First-principles data

crystal	symmetry	method	result	measured
CeNi2Si2	I4/mmm, tetragonal	PBE	mass per unit volume 6.70 g/cc; formation energy with respect to competing phases 18 meV per atom; cohesion energy 5.41 eV per atom; DOS(E_F) 1.21 per eV per atom	-
gamma-O5Ti3	C2/c, monoclinic	PBE	mass per unit volume 4.30 g/cc; formation energy with respect to competing phases 16 meV per atom; cohesion energy 6.87 eV per atom; DOS(E_F) 0.62 per eV per atom	density 4.35 g/cm³ (γ, monoclinic, X-ray density); O5Ti3 (monoclinic, C2/m): cohesive energy 6.5978 eV per atom (0 K)
Ca3GeTl	Cmcm, orthorhombic	r²SCAN	mass per unit volume 4.45 g/cc; cohesion energy 2.96 eV per atom; DOS(E_F) 0.331 per eV per atom	-
Ni4Sb4Zr3	I-42m, tetragonal	r²SCAN	mass per unit volume 7.47 g/cc; formation energy with respect to competing phases -72 meV per atom; cohesion energy 4.90 eV per atom	-